DFT results

When a neutral Pt antisite on the Ge site (PtGe) in PtScGe [Pnma, orthorhombic] (24 atoms per supercell) is calculated with HSE06 hybrid DFT, the N(E) within ~0.4 eV of E<sub>F</sub> is 0.361 states/eV per atom.
We ran LDA (VWN) on Co3CuO [Pm-3m] and found that its N(E) within ~0.4 eV of E<sub>F</sub> is 1.109 states/eV per atom, its electron spin polarization in an energy window around E<sub>F</sub> is -72.08 % and its largest atomic spin magnetic moment is 1.228 Bohr magnetons.
When a neutral vacancy on the O sublattice (VO) (next to 2 Ni) in Ni<sub>2</sub>InBiO<sub>6</sub> [R3, rhombohedral] (40 atoms per supercell) is calculated with r2SCAN meta-GGA, the N(E) within ~0.4 eV of E<sub>F</sub> is 0.164 states/eV per atom, the electron spin polarization in an energy window around E<sub>F</sub> is 37.38 %, the total spin moment per cell is 10 Bohr magnetons and the largest atomic spin magnetic moment is 1.482 Bohr magnetons.
When ordered Zr<sub>0.5</sub>Ti<sub>1.5</sub>Ge [Fmm2, orthorhombic] is calculated with GGA-PBEsol (remark: doubtful: it relaxed to a cell whose proportions differ from the given one's by over 8%), the N(E) within ~0.4 eV of E<sub>F</sub> is 0.929 states/eV per atom.
When a neutral Cu antisite on the Si site (CuSi) in Cu<sub>4</sub>Sc<sub>3</sub>Si<sub>2</sub> [P-62m, hexagonal] (27 atoms per supercell) is calculated with r2SCAN meta-GGA, the N(E) within ~0.4 eV of E<sub>F</sub> is 0.564 states/eV per atom.
When Cu<sub>3</sub>Si [C2/m, monoclinic] is calculated with r²SCAN+rVV10, the N(E) within ~0.4 eV of E<sub>F</sub> is 0.288 states/eV per atom.
We ran rMS-RPBEl on D022 Pd<sub>3</sub>Nb [I4/mmm, tetragonal] and found that its N(E) within ~0.4 eV of E<sub>F</sub> is 0.481 states/eV per atom.
When FeSi-type AlPt is calculated with DFT-LDA, the N(E) within ~0.4 eV of E<sub>F</sub> is 0.229 states/eV per atom.
When AgTeCl<sub>2</sub>F<sub>4</sub> [I4/mmm, tetragonal] is calculated with GGA-PBEsol, the N(E) within ~0.4 eV of E<sub>F</sub> is 0.153 states/eV per atom.
When a neutral Al vacancy in Ca2Rh3Al [R-3m] (24-atom cell) is calculated with rev-vdW-DF2, the N(E) within ~0.4 eV of E<sub>F</sub> is 0.756 states/eV per atom.
We ran r²SCAN+rVV10 on Sb substituting for Zr (SbZr) in ordered Zr<sub>0.5</sub>Ti<sub>0.5</sub>Te<sub>2</sub> [P2/m, monoclinic] (1/4 substitution) and found that its N(E) within ~0.4 eV of E<sub>F</sub> is 0.310 states/eV per atom.
We ran GGA-PBEsol on Pt<sub>4</sub>V<sub>3</sub>Ta [Fmm2, orthorhombic] and found that its N(E) within ~0.4 eV of E<sub>F</sub> is 0.928 states/eV per atom and its mixing enthalpy with respect to Pmma VPt and Pmma TaPt is 5.411 meV atom⁻¹.
When B substituting for C in Ti4In2CO [P-3m1] (1 in 4) is calculated with r2SCAN meta-GGA, the N(E) within ~0.4 eV of E<sub>F</sub> is 0.580 states/eV per atom.
When Cu substituting for Si (CuSi) in Ir<sub>2</sub>Si [Pnma, orthorhombic] (1/8 substitution) is calculated with r2SCAN meta-GGA, the N(E) within ~0.4 eV of E<sub>F</sub> is 0.493 states/eV per atom.
When a neutral vacancy on the Ga sublattice (VGa) in Ga<sub>2</sub>ZnSc<sub>3</sub> [P4/mmm, tetragonal] (24 atoms per supercell) is calculated with GGA-PBEsol, the N(E) within ~0.4 eV of E<sub>F</sub> is 0.690 states/eV per atom.
We ran BEEF-vdW on a neutral vacancy on the Ni sublattice (VNi) in Ni<sub>2</sub>SrGe [P6<sub>3</sub>/mmc, hexagonal] (32 atoms per supercell) and found that its N(E) within ~0.4 eV of E<sub>F</sub> is 0.617 states/eV per atom.
When Zn substituting for Ni in CoPt9Ni2 [P4/mmm] (1 in 8) is calculated with GGA-PBEsol, the N(E) within ~0.4 eV of E<sub>F</sub> is 1.355 states/eV per atom, the electron spin polarization in an energy window around E<sub>F</sub> is -28.34 %, the total spin moment per cell is 17.21 Bohr magnetons and the largest atomic spin magnetic moment is 2.001 Bohr magnetons.
When a neutral vacancy on the Au sublattice (VAu) (site 4 of 5) in Zn<sub>3</sub>AgAu<sub>12</sub> [P4/mmm, tetragonal] (32 atoms per supercell) is calculated with BEEF-vdW, the N(E) within ~0.4 eV of E<sub>F</sub> is 0.286 states/eV per atom.
We ran SOGGA on Ta<sub>2</sub>TiHfGe<sub>2</sub> [I4mm, tetragonal] and found that its N(E) within ~0.4 eV of E<sub>F</sub> is 0.541 states/eV per atom.
We ran MS-B86bl on a neutral vacancy on the Mg sublattice (VMg) in Ag<sub>3</sub>Pd<sub>2</sub>Mg<sub>3</sub> [P-62m, hexagonal] (24 atoms per supercell) and found that its N(E) within ~0.4 eV of E<sub>F</sub> is 0.317 states/eV per atom.
When a neutral C vacancy in Si4C [C2/m] (30-atom cell) is calculated with HSE06 hybrid DFT, the N(E) within ~0.4 eV of E<sub>F</sub> is 0.108 states/eV per atom.
We ran GAM on ordered La<sub>4</sub>Si<sub>0.5</sub>Ge<sub>2.5</sub> [I-4, tetragonal] (remark: doubtful: the average over energy may be far from the value at the Fermi level itself, and can even change the other way) and found that its N(E) within ~0.4 eV of E<sub>F</sub> is 0.919 states/eV per atom.
When the neutral O interstitial (O<sub>i</sub>) in Nb<sub>3</sub>TaC<sub>2</sub>N<sub>2</sub> [P-6m2, hexagonal] (32 atoms per supercell) is calculated with HSEsol+SOC, the N(E) within ~0.4 eV of E<sub>F</sub> is 0.260 states/eV per atom.
When a neutral vacancy on the Mg sublattice (VMg) (12-fold site) in Cu<sub>6</sub>Mg<sub>6</sub>Ca [P6/mmm, hexagonal] (39 atoms per supercell) is calculated with r2SCAN meta-GGA, the N(E) within ~0.4 eV of E<sub>F</sub> is 0.382 states/eV per atom.
When YbB2 [P6/mmm] is calculated with r2SCAN meta-GGA (remark: doubtful), the N(E) within ~0.4 eV of E<sub>F</sub> is 3.059 states/eV per atom.
When a neutral vacancy on the Pt sublattice (VPt) (next to 8 Pt and 4 W) in AgPt<sub>6</sub>W [P4/mmm, tetragonal] (32 atoms per supercell) is calculated with HSE12s, the N(E) within ~0.4 eV of E<sub>F</sub> is 0.478 states/eV per atom.
When YRu2 [P63/mmc] is calculated with MS1, the N(E) within ~0.4 eV of E<sub>F</sub> is 1.019 states/eV per atom.
We ran HSE12s on Cu<sub>8</sub>Y<sub>3</sub>Mg [Cm, monoclinic] and found that its N(E) within ~0.4 eV of E<sub>F</sub> is 0.479 states/eV per atom.
We ran SOGGA on N substituting for S (NS) (site 5 of 10) in Mo<sub>2</sub>NbTa<sub>2</sub>S<sub>10</sub> [P1, triclinic] (1/20 substitution) and found that its N(E) within ~0.4 eV of E<sub>F</sub> is 0.356 states/eV per atom.
When Al<sub>5</sub>Zn<sub>2</sub>Ti [P-1, triclinic] is calculated with r²SCAN+SOC, the N(E) within ~0.4 eV of E<sub>F</sub> is 0.322 states/eV per atom.
When YSr<sub>2</sub>S<sub>3</sub> [P-3m1, trigonal] is calculated with DFT-LDA, the N(E) within ~0.4 eV of E<sub>F</sub> is 0.264 states/eV per atom.
When Al substituting for Mo (AlMo) in AlB2-type MoB<sub>2</sub> (1/8 substitution) is calculated with r²SCAN+SOC, the N(E) within ~0.4 eV of E<sub>F</sub> is 0.408 states/eV per atom.